Simulation summary

Within LDA, rutile TiO2 with 5 Ti replaced by Hf in a supercell of 8 formula units (single quasi-random configuration, unstressed, Imm2 (No. 44), undistorted rutile cell axes, a ≤ b) (remark: the same calculation in r2SCAN+rVV10 missed its lab check; the cell is polar, so this may be a frozen ferroelectric's response; undoped rutile TiO2 comes out much too soft) is found to have a soft-mode wavenumber along a of 191 cm^-1, a soft-mode frequency ωs in the b direction of 191 cm^-1, a polar soft-mode frequency ωSM along c of 253 cm^-1, a soft-mode fraction of the ionic dielectric tensor component ε_ion,aa of 0.44, a ratio of the soft-mode dielectric strength to the ionic permittivity along b of 0.44 and a fraction of the c-axis ionic permittivity due to the soft mode of 0.59.